First-principles data

When PF3* dissociation to PF2* + F* on Si-terminated PtSi(011) (cell axes ordered b < a < c) is calculated with harmonic transition-state theory on RPBE//rev-vdW-DF2, the log10(k_rev/s⁻¹) at 300 °C, per site at unit coverages is -5.7 and the log10 of the probability of reaction per surface impingement from the gas at 300 °C is -10.6.
When the reaction O2* → 2 O* on Si-terminated CoSi2(111) is calculated with harmonic transition-state theory on rev-vdW-DF2 (remark: this method missed its lab check on barriers; it probably has a faster way to split; no saddle, as the path falls straight to the products; a reactant or product has no intact minimum), the log10(k_rev/s⁻¹) at 300 °C, per site at unit coverages is -13.4.
We ran harmonic transition-state theory on r2SCAN+rVV10//rev-vdW-DF2 on splitting of Ti(C2H4)Br3* into TiBr3* and C2H4* on Al-terminated γ-TiAl(110) (remark: the same calculation in rev-vdW-DF2 missed its lab check on barriers; the energy of spin polarization is rev-vdW-DF2's; the slab's lower magnetic state isn't used) and found that its log10(k_rev/s⁻¹) at 300 °C, per site at unit coverages is 11.0.
We ran harmonic transition-state theory on rev-vdW-DF2 on CO2* → CO* + O* on Mo(110) precovered with 5.3 C/nm² (slab cell with a surface area of 1.12 nm²) (remark: this method missed its lab check on clean surfaces' barriers; the surface itself rearranges; the layer rearranges into a lower form than its reference; the layer has a lower arrangement that the search missed) and found that its log10(k_rev/s⁻¹) at 300 °C, per site at unit coverages is -3.1.
When the reaction NH3* + O* → NH2* + OH* on Si-terminated NbSi2(10-12) is calculated with harmonic transition-state theory on optB88-vdW//rev-vdW-DF2 (remark: the same calculation in rev-vdW-DF2 missed its lab check on barriers; the barrier may be too low, as DFT didn't follow the whole path), the log10(k_rev/s⁻¹) at 300 °C, per site at unit coverages is 6.2.
We ran harmonic transition-state theory on rev-vdW-DF2 on the reaction ScCl* → Sc* + Cl* on Al/Sc-terminated Al3Sc(111) precovered with 12.1 N per nm² (slab cell with a surface area of 1.16 nm²) (remark: this method missed its lab check on clean surfaces' barriers; the surface itself rearranges; the layer rearranges into a higher form than its reference, and a lower one may exist; the layer rearranges into a lower form than its reference; the layer has a lower arrangement that the search missed; the barrier may be too high, as the path starts above the reactants' lowest state; may include a further rebuilding of the surface) and found that its log10(k_rev/s⁻¹) at 300 °C, per site at unit coverages is 5.6.
When the dissociation of SiI2N(C(CH3)(NCH(CH3)2))(CH(CH3)2)* into iPr-amd* and SiI2* on Ni-terminated δ-Ni2Si(100) (b < a < c setting) (iPr-amd: N,N'-diisopropylacetamidinate) is calculated with harmonic transition-state theory on optB88-vdW//rev-vdW-DF2 (remark: the same calculation in rev-vdW-DF2 missed its lab check on barriers; a bond is so stretched that an adsorbate may be little more than its pieces), the log10(k_rev/s⁻¹) at 300 °C, per site at unit coverages is 1.8.
When the reaction Si2H6* + I* → SiH3SiH2* + HI* on Si-terminated TiSi(210) (axes b < c < a) is calculated with harmonic transition-state theory on rev-vdW-DF2 (remark: this method missed its lab check on barriers; the barrier may be far too high, as the path may not begin at the reactant's lowest pose; only an estimate, as no saddle converged), the log10(k_rev/s⁻¹) at 300 °C, per site at unit coverages is 4.4.
We ran harmonic transition-state theory on rev-vdW-DF2 on splitting of molecularly adsorbed I2 into 2 I adatoms on Al/Ni-terminated NiAl(110) (remark: this method missed its lab check on barriers; no saddle, as the path falls straight to the products; a reactant or product has no intact minimum) and found that its log10(k_rev/s⁻¹) at 300 °C, per site at unit coverages is 5.8.
When the reaction Ti(CH3CH(CH3)O)2* + H* → Ti(CH3CH(CH3)O)* + CH3CH(CH3)OH* on Si-terminated C49-TiSi2(021) (axes a < c < b) is calculated with harmonic transition-state theory on r2SCAN+rVV10//rev-vdW-DF2 (remark: the same calculation in rev-vdW-DF2 missed its lab check on barriers; only an estimate, as no saddle converged), the log10(k_rev/s⁻¹) at 300 °C, per site at unit coverages is 9.2.
We ran harmonic transition-state theory on RPBE//rev-vdW-DF2 on the dissociation step *HCOOH → *HCO + *OH on Cl/Rh(111) with 6.0 Cl atoms per nm² already on the surface (slab cell with a surface area of 1.01 nm²) (remark: the barrier may be too high, as the path starts above the reactants' lowest state) and found that its log10(k_rev/s⁻¹) at 300 °C, per site at unit coverages is 7.8 and its decadic logarithm of the reactive sticking coefficient at 300 °C in the absence of blocking by the layer is -17.9.
We ran harmonic transition-state theory on RPBE//rev-vdW-DF2 on the reaction Si2H6* → 2 SiH3* on Si-terminated IrSi(011) (axes b < a < c) (remark: it probably has a faster way to split; only an estimate, as no saddle converged; further bonds break past the saddle) and found that its log10(k_rev/s⁻¹) at 300 °C, per site at unit coverages is -11.7 and its log10 of the probability of reaction per surface impingement from the gas at 300 °C is -12.6.
We ran harmonic transition-state theory on r2SCAN+rVV10//rev-vdW-DF2 on the reaction Co(NO)* → Co* + NO* on Co/Si-terminated CoSi(100) precovered with 15.4 Si per nm² (slab cell with a surface area of 1.17 nm²) (remark: the same calculation in rev-vdW-DF2 missed its lab check on clean surfaces' barriers; the surface itself rearranges; the layer rearranges into a higher form than its reference, and a lower one may exist; the energy of spin polarization is rev-vdW-DF2's; the program warned about an electronic state; the slab's lower magnetic state isn't used) and found that its log10(k_rev/s⁻¹) at 300 °C, per site at unit coverages is -4.4.
When the reaction Ru(EtCp)(dmpd)* + O* → Ru(EtCp)* + CH3C(CH2)CHC(CH3)CH2O* on Ru(0001) (dmpd: 2,4-dimethylpentadienyl) is calculated with harmonic transition-state theory on optB88-vdW//rev-vdW-DF2 (remark: the same calculation in rev-vdW-DF2 missed its lab check on barriers; the path may rise further; a lower path, on which other bonds change too, may exist; only an estimate, as no saddle converged), the log10(k_rev/s⁻¹) at 300 °C, per site at unit coverages is -12.1.
We ran harmonic transition-state theory on rev-vdW-DF2 on the reaction MoCp2(NH)* → MoCp(NH)* + (Cp)* on Mo/N-terminated β-Mo2N(001) (remark: this method missed its lab check on barriers; the barrier may be far too high, as the path may not begin at the reactant's lowest pose) and found that its log10(k_rev/s⁻¹) at 300 °C, per site at unit coverages is -0.3.
We ran harmonic transition-state theory on rev-vdW-DF2 on the reaction Al(EtCp)I2* → Al(EtCp)I* + I* on Al/Co-terminated CoAl(110) (remark: this method missed its lab check on barriers; the barrier may be far too high, as the path may not begin at the reactant's lowest pose) and found that its log10(k_rev/s⁻¹) at 300 °C, per site at unit coverages is 6.3 and its log10 of the probability of reaction per surface impingement from the gas at 300 °C is 0.0.